DFT results

Formula & Symmetry & Case & Theory & Remark & Result \\
\hline
Hf$_{2}$Ti$_{3}$Rh & R$\bar{3}$m & neutral Ti-on-Hf antisite defect, 24-atom supercell & DFT (PBEsol) & - & mean outward shift of the defect site's first shell of neighbours -0.016 Å; largest shift of a host atom 0.030 Å \\
LiLuNiSn & F$\bar{4}$3m & neutral missing Li atom, 32-atom supercell & r2SCAN meta-GGA & - & mean outward shift of the defect site's first shell of neighbours -0.072 Å; largest shift of a host atom 0.159 Å \\
TiW$_{7}$ & P4/mmm & neutral missing W atom (site 4 of 4), 32-atom supercell & r2SCAN meta-GGA & - & mean outward shift of the defect site's first shell of neighbours -0.045 Å; largest shift of a host atom 0.106 Å \\
W3Mo2GeSi9 & Fmm2 & neutral Ge-on-W antisite (next to 3 Ge and 7 Si), 45-atom cell & r2SCAN meta-GGA & - & mean outward shift of the defect site's first shell of neighbours 0.067 Å; largest shift of a host atom 0.104 Å \\
In$_{3}$Al$_{5}$P$_{6}$Sb$_{2}$ & Cm & neutral missing P atom (site 1 of 6), 48-atom supercell & r2SCAN meta-GGA & - & mean outward shift of the defect site's first shell of neighbours -0.089 Å; largest shift of a host atom 0.671 Å \\
Ti4Pt3NiGe4 & R3m & neutral Ge vacancy (site 2 of 4), 36-atom cell & r2SCAN meta-GGA & - & mean outward shift of the defect site's first shell of neighbours -0.008 Å; largest shift of a host atom 0.054 Å \\
LiBa4Ta3O12 & Im-3m & neutral O vacancy (6-fold site), 40-atom cell & r2SCAN meta-GGA & - & mean outward shift of the defect site's first shell of neighbours -0.007 Å; largest shift of a host atom 0.062 Å \\
BaZrP$_{2}$ & R$\bar{3}$m & neutral missing Zr atom, 28-atom supercell & r2SCAN meta-GGA & - & mean outward shift of the defect site's first shell of neighbours 0.141 Å; largest shift of a host atom 0.184 Å \\
LaAlTa2O8 & Cm & neutral Ta vacancy (site 1 of 2), 24-atom cell & DFT (PBEsol) & - & mean outward shift of the defect site's first shell of neighbours -0.079 Å; largest shift of a host atom 1.207 Å \\
Cd$_{3}$Hg$_{4}$ZnTe$_{8}$ & Pm & neutral Te-on-Hg antisite defect (site 2 of 4), 32-atom supercell & r2SCAN meta-GGA & - & mean outward shift of the defect site's first shell of neighbours 0.130 Å; largest shift of a host atom 1.105 Å \\
Pd$_{12}$In$_{3}$Sb & P4/mmm & neutral missing Pd atom (site 5 of 5), 32-atom supercell & r2SCAN meta-GGA & - & mean outward shift of the defect site's first shell of neighbours -0.046 Å; largest shift of a host atom 0.230 Å \\
Ti$_{3}$SiO$_{8}$ & Pm & neutral missing O atom (site 5 of 8), 24-atom supercell & DFT (PBEsol) & - & mean outward shift of the defect site's first shell of neighbours -0.011 Å; largest shift of a host atom 0.332 Å \\
Sc$_{3}$Pt$_{4}$In & R$\bar{3}$m & neutral Sc-on-In antisite defect, 32-atom supercell & r2SCAN meta-GGA & - & mean outward shift of the defect site's first shell of neighbours -0.034 Å; largest shift of a host atom 0.098 Å \\
TiMo7 & P4/mmm & neutral Mo-on-Ti antisite, 32-atom cell & r2SCAN meta-GGA & - & mean outward shift of the defect site's first shell of neighbours -0.015 Å; largest shift of a host atom 0.015 Å \\
Ni$_{2}$AlO$_{4}$ & I4$_{1}$/amd & neutral missing Al atom, 28-atom supercell & r2SCAN meta-GGA & - & mean outward shift of the defect site's first shell of neighbours 0.254 Å; largest shift of a host atom 0.266 Å \\
beta-CeZnPO & - & neutral missing O atom, 32-atom supercell & DFT (PBEsol) & - & mean outward shift of the defect site's first shell of neighbours 0.101 Å; largest shift of a host atom 0.110 Å \\
Si$_{11}$C$_{3}$ & Cm & neutral missing Si atom (site 6 of 11), 42-atom supercell & r2SCAN meta-GGA & doubtful: a label or description may not fit the structure that was computed & mean outward shift of the defect site's first shell of neighbours -0.488 Å; largest shift of a host atom 1.896 Å \\
Sc$_{2}$Co$_{3}$Pt & R$\bar{3}$m & neutral missing Sc atom, 24-atom supercell & DFT (PBEsol) & - & mean outward shift of the defect site's first shell of neighbours -0.041 Å; largest shift of a host atom 0.415 Å \\
RhPtAl2 & Cmmm & neutral Rh vacancy, 32-atom cell & r2SCAN meta-GGA & - & mean outward shift of the defect site's first shell of neighbours -0.032 Å; largest shift of a host atom 0.072 Å \\
In$_{4}$GaP$_{2}$As$_{3}$ & P1 & neutral Ga-on-P antisite defect (next to 2 Ga and 2 In), 30-atom supercell & r2SCAN meta-GGA & - & mean outward shift of the defect site's first shell of neighbours 0.034 Å; largest shift of a host atom 0.095 Å \\
FeNiSb$_{6}$ & C2/m & neutral missing Sb atom (site 4 of 4), 32-atom supercell & r2SCAN meta-GGA & - & mean outward shift of the defect site's first shell of neighbours 0.082 Å; largest shift of a host atom 0.413 Å \\
Ti$_{2}$Ir$_{3}$Pt$_{3}$ & Pmmm & neutral missing Ti atom, 32-atom supercell & r2SCAN meta-GGA & - & mean outward shift of the defect site's first shell of neighbours -0.013 Å; largest shift of a host atom 0.051 Å \\
SnGe$_{2}$C & P$\bar{6}$m2 & neutral missing Sn atom, 32-atom supercell & r2SCAN meta-GGA & doubtful: the result may have an error that comes from the set-up or the analysis & mean outward shift of the defect site's first shell of neighbours 0.261 Å \\
La$_{6}$YAl & P4/mmm & neutral missing La atom (next to 8 La and 4 Y), 32-atom supercell & r2SCAN meta-GGA & - & mean outward shift of the defect site's first shell of neighbours -0.053 Å; largest shift of a host atom 0.172 Å \\